First-principles data

Os-Pd-Be compound Os₂Pd₂Be₃ [I4/mmm, no. 139] by r2SCAN → computed band gap 0.0 eV
thallic arsenate [I4̄, no. 82] by HSE06 → computed band gap 3.5 eV
K-Cd-Sn compound K₂CdSn [Cmcm, no. 63] by HSE06 → computed band gap 0.3 eV
BaPbCl4 [I41/amd] by an optimally tuned hybrid with spin-orbit coupling → computed band gap 5.7 eV
Al4CO4 [Cmc21] by HSE06 → computed band gap 5.2 eV
lead(II) carbonate [R3m, no. 160] by DD-RSH-CAM with spin-orbit coupling → computed band gap 5.7 eV; vs measured: PbCO3 (Pnma): band gap 4.4 eV
RbZnP (rubidium zinc phosphide) [P6₃/mmc, no. 194] by HSE06 → computed band gap 1.5 eV
Sr-Bi compound Sr₂Bi [I4/mmm, no. 139] by r2SCAN+rVV10 → computed band gap 0.0 eV
SiAsH [P2₁/m, no. 11] by HSE06+D3 → computed band gap 1.6 eV
geikielite (MgTiO3) [R-3] by HSE06 → computed band gap 5.4 eV; vs measured: band gap 3.7 eV (298 K)
lithium tellurite [Cmc2₁, no. 36] by G0W0 with spin-orbit coupling → computed band gap 5.4 eV
NaLiW₂N₂F₈ [P4̄, no. 81] by HSE06 → computed band gap 4.1 eV
Na3CuOTe [I4mm] by HSE06 → computed band gap 2.2 eV
PtSnSe [P213] by HSE06 → computed band gap 0.8 eV
Ag₃SeBr [R3m, no. 160] by r2SCAN+rVV10 → computed band gap 0.0 eV
Tl5Se2Cl [P4/ncc] by HSE06 → computed band gap 0.7 eV